DFT results

Task: estimate the LDA result for Li2SO3 [Cc, monoclinic].
Answer: mean bond length between the S site and its 3 nearest neighbours 1.539 Å

Q: What does PBE+D3(BJ) give for InS [C2/m]?
A: The mean bond length between the S site and its 3 nearest neighbours is 2.585 Å.

Q: What does r2SCAN give for MnGaS2I [P2/m, monoclinic]?
A: The mean bond length between the S site and its 3 nearest neighbours is 2.386 Å.

Task: estimate the PBEsol result for BaSO3 [P21/m, monoclinic].
Answer: mean bond length between the S site and its 3 nearest neighbours 1.542 Å

Q: What does PBE+D3(BJ) give for WReS4 [Pm]?
A: The mean bond length between the S site and its 3 nearest neighbours is 2.422 Å.

Q: What does PBEsol give for zirconium titanium sulfide (ZrTiS4) [P2/c, monoclinic]?
A: The mean bond length between the S site and its 3 nearest neighbours is 2.460 Å.

Q: What does LDA give for hafnium niobium vanadium sulfide (HfNbV2S8) [P2/m, monoclinic]?
A: The mean bond length between the S site and its 3 nearest neighbours is 2.382 Å.

Task: estimate the r2SCAN result for GeS2O6 [P21/c, monoclinic].
Answer: mean bond length between the S site and its 3 nearest neighbours 1.549 Å

Q: What does PBE+D3(BJ) give for HfPt3S8 [C2/m]?
A: The mean bond length between the S site and its 3 nearest neighbours is 2.439 Å.